Calculations on the (11-20) surface of CaPtP (P-6m2) (4.0 Å film) with DFT (PBEsol) yield an average DOS within approximately ±0.2 eV of the Fermi level of 0.784 states/eV per atom.
Calculations on the ZnAgPdCa (11-20) surface (R3m) (d_slab = 6.6 Å) with DFT (r2SCAN) yield an average DOS within approximately ±0.2 eV of the Fermi level of 0.376 states/eV per atom.
Calculations on the Zn₂PdBa (11-20) surface (R3m) (d_slab = 4.4 Å) with HSE12s yield an average DOS within approximately ±0.2 eV of the Fermi level of 0.575 states/eV per atom.
With DFT (r2SCAN), we obtain for CuAl4 (R-3m) an average DOS within approximately ±0.2 eV of the Fermi level of 0.348 states/eV per atom.
Calculations on the AlZnRhIr (110) surface (F-43m) (d_slab = 6.3 Å) with r²SCAN+SOC (remark: doubtful) yield an average DOS within approximately ±0.2 eV of the Fermi level of 0.542 states/eV per atom.
With DFT (LDA), we obtain for the Sn₂Ag₄Ba₃ (001) surface (C2/m) (d_slab = 9.3 Å) an average DOS within approximately ±0.2 eV of the Fermi level of 0.753 states/eV per atom.
With HISS, we obtain for the AlGaCa₆ (100) surface (I4/mmm) (d_slab = 13.1 Å) (remark: doubtful) an average DOS within approximately ±0.2 eV of the Fermi level of 0.597 states/eV per atom.
With MS0, we obtain for the Ga₂Pt₂CaBa (11-20) surface (P-3m1) (d_slab = 8.8 Å) an average DOS within approximately ±0.2 eV of the Fermi level of 0.506 states/eV per atom.
With r²SCAN+SOC, we obtain for the MoHfSi (10-10) surface (P-62m) (d_slab = 18.2 Å) an average DOS within approximately ±0.2 eV of the Fermi level of 0.806 states/eV per atom.
With hybrid DFT (HSE06), we obtain for Cu₂La₂Mg (P4/mbm) an average DOS within approximately ±0.2 eV of the Fermi level of 0.719 states/eV per atom.
Calculations on the AuMgSb (110) surface (F-43m) (d_slab = 13.7 Å) with DFT (LDA) yield an average DOS within approximately ±0.2 eV of the Fermi level of 0.221 states/eV per atom.
With rev-vdW-DF2, we obtain for the (110) surface of LaYAgAl (P4mm) (5.0 Å film) an average DOS within approximately ±0.2 eV of the Fermi level of 1.251 states/eV per atom.